compound	system	functional	remark	energy change on moving the solute from a substitutional site in bulk Mo to the segregation site [eV]
P at a Σ = 5 (001) twist boundary in bcc Mo	Mo-site substitution at the site of greatest compression, GB area per solute 0.99 nm²	r²SCAN	this method missed its lab check	-1.16